Simulation summary

We ran r²SCAN on Cu2InAlS2Se2 (space group C2) and found that its cell length a is 7.822 Å, its lattice constant b is 11.09 Å and its unit-cell edge length c is 5.544 Å. When CsOsF6 (space group R-3m) is calculated with r²SCAN, the cell length a is 7.994 Å, the unit-cell edge length c is 7.973 Å, the density ρ is 4.936 g cm⁻³, the mean distance to the closest neighbouring atom is 2.049 Å and the average distance from Cs to its 12 nearest neighbors is 3.169 Å. We ran r²SCAN on a Se atom occupying a Zn lattice site in stannite Cu2ZnGeS4 (site fraction 1/4) and found that its cell length a is 5.369 Å, its unit-cell edge length c is 10.54 Å, its mean dopant–neighbour distance over the 4 closest atoms is 2.656 Å and its ΔV_atom/V_atom is 2.497 %. We ran PBEsol on CuZnCr4S8 (space group I-4m2) and found that its cell length a is 6.913 Å and its unit-cell edge length c is 9.778 Å.